* one HF molecule on free-standing graphene with a divacancy whose 4 rim atoms are replaced by N: rev-vdW-DF2 on r2SCAN+rVV10 geometries (remark: r2SCAN+rVV10 missed its lab check on the few such cases measured; partly strain, at r2SCAN+rVV10's lattice constant) energy of the penetration transition state with respect to the free gas 2.89 eV, penetration barrier relative to the physisorption minimum 3.55 eV